DFT results

compound; symmetry; method; calculated lowest direct band-gap energy E_dir [eV]
Sn₂LaNbO₆; C2/m, no. 12; HSE06@PBE; 3.093